When WAlN2 (space group P3m1) is calculated with r2SCAN+SOC, the electronic density of states near the Fermi level (within about 0.4 eV) is 0.238 states/eV per atom.